Calculated properties

r2SCAN+rVV10 on r2SCAN geometries predicts that (111) cleavage with As replacing Si atoms at the fracture plane in Si (silicon) in Fd3̄m (Γ_As = 3.9 nm⁻² (1 per 2 primitive 2D cells), cell charge q = 0, cleaved between atomic planes spaced by 2.36 Å) (remark: not checked against measurements) has a change in the work of rigid separation from the pure host value, per arsenic atom of -1.73 eV, a rigid-block cohesive strength estimated at the separation of maximum traction in r2SCAN of 16.2 GPa and a relative change in maximum cleavage stress with respect to the pristine crystal, estimated at the separation where the r²SCAN traction peaks of -28.8 %.